First-principles data

SrPb3S4 (space group Cmmm) by PET-OMat-S (machine-learned potential) -> Voigt–Reuss–Hill shear modulus 27.54 GPa, E_VRH 69.78 GPa, Hill-averaged Poisson ratio 0.267, longitudinal wave speed c_L in a polycrystal 3.691 km/s, aggregate shear-wave velocity V_S 2.082 km/s, elastic-constant Debye temperature T_D 228.8 K
LaCu₂Si (space group No. 166) by MACE-MPA-0 (machine-learned potential) -> Voigt–Reuss–Hill shear modulus 38.24 GPa, E_VRH 98.34 GPa, C11 174.7 GPa, C12 62.07 GPa, C13 43.11 GPa, C33 88.78 GPa